Simulation summary

r²SCAN+rVV10 run on amorphous SiO2 with one OH group to six Si (modelled as Si36O75H6), reaction Si-O + HF → Si-F + H-O of one molecule with one Si-O bond, at one 1.64 Å bond picked for a low transition state, with the attacked Si bonded to 4 O, and the leaving O to 2 Si at an angle of 120° to the bond, in the product (remark: the glass is a bond-switching model) finished: distance from the attacked Si to the leaving O = 2.90 Å, distance from the attacked Si to the molecule's F = 1.59 Å, distance from the molecule's F to the transferred H = 2.01 Å, distance from the leaving O to the transferred H = 0.96 Å
ωB97M-V/SMD//B3LYP-D4 with 12 explicit outer waters run on [BiCl3(H2O)3] + Cl⁻ = [BiCl4(H2O)2]⁻ + H2O in water (remark: this method missed its lab check; the method's mean absolute error on like measurements is 1.8 log units) finished: log10 of the binding constant at 25 °C = 0.7, standard Gibbs energy of reaction at 25 °C = -3.9 kJ/mol
ωB97X-D3(BJ) run on transition state of the gas-phase protolysis MoO2Br2 + (CH3)2NNH2 → MoO2(CH3N(CH3)NH)Br + HBr, reaction path with spin multiplicity 1 finished: H-Br distance (forming bond) = 1.84 Å, H-Br Mayer bond order (forming bond) = 0.50
r²SCAN ΔSCF on HSE06 geometries run on a-SiO2 on (010)-oriented β-Ga2O3, O atom (bonded to 1 Si at 1.59 Å and 1 Ga at 1.82 Å with an angle of 157°; 1.0 Å into the β-Ga2O3 from the interface) in a stack (remark: atoms' shifts narrowly missed their lab check; one small model of the interface) finished: core-level O 1s binding-energy shift (relative to the mean line inside the β-Ga2O3) = -0.83 eV
scalar-relativistic PBE0 run on single gas-phase pair of neutral P and V atoms, lowest state found, head-on (180° c.m. scattering), c.m. energies (remark: not checked against measurements) finished: distance of closest approach (at 1000 eV) = 0.4502 Å, distance of closest approach (at 3000 eV) = 0.2953 Å
RPBE run on one fluorine atom adsorbed on the bare (001) face of β-phase Mo2N (remark: not checked against measurements) finished: adsorption energy from the free atom (negative if bound) = -4.791 eV
DD-PBE0 on r²SCAN geometries run on interstitial Ba atom in organosilicate glass (SiCOH) with a single methyl group per Si, ground-state site in each structural model, averaged over models (remark: not checked against measurements; the glass is a bond-switching model) finished: transition level above valence band (+2/0) = 5.91 eV
r²SCAN-D4//ωB97X-D3(BJ) run on gas-phase dissociative ionization e⁻ + SnMeCl → SnMe⁺ + Cl + 2 e⁻ (remark: not checked against measurements) finished: thermochemical threshold energy at 0 K = 10.90 eV